First-principles data

Within r2SCAN meta-GGA, ZrAu3Zn2 (P-3m1) is found to have an atomic volume of 17.2 Å³/atom.
K2Si4O9 (P63/m) was studied in r2SCAN meta-GGA, where its mean Bader atomic volume of potassium equals 18.6 Å^3, its mean Bader atomic volume of silicon equals 2.7 Å^3 and its mean Bader atomic volume of oxygen equals 14.7 Å^3.